First-principles data

Task: estimate the r2SCAN on HSE06 geometries result for a complex of Si incorporated on the Hf sublattice and Nb incorporated on the Hf sublattice in baddeleyite-type hafnium oxide (charge -1, spin 1, about C1 symmetry, nucleus: O with 2 Hf at 2.01 to 2.07 Å and 1 Nb at 2.15 Å, 2.15 Å from the atom with the most spin) (remark: in a test radical the isotropic part was over 25% off the all-electron value).
Answer: ¹⁷O A_iso -1.65 MHz and ¹⁷O dipolar hyperfine coupling T (A∥ = a_iso + 2T) -1.84 MHz